Simulation summary

We ran PBE0@PBE on hexagonal CdSe(11-20) surface (6.4 Å thin film) and found that its electron affinity χ is 3.5 eV. Measurements on CdSe (hexagonal, P63mc) find an electron affinity of 4.95 eV.
We ran PBE+D3(BJ) on rhombohedral ordered Mg0.5Cd0.25Zn0.25O(11-20) surface in R3m (6.2 Å thin film) and found that its electron affinity χ is 3.9 eV.
We ran HSE06 hybrid DFT on a Cd-on-In substitution (Cd_{In}) in a sheet of ordered In0.5Ga0.5Se (Cd doping level: 25%) (remark: doubtful) and found that its electron affinity χ is 6.1 eV.
We ran r2SCAN meta-GGA on the (0001) surface of alpha-quartz GeO2 in P3221 (9.6 Å film) and found that its electron affinity χ is 4.6 eV.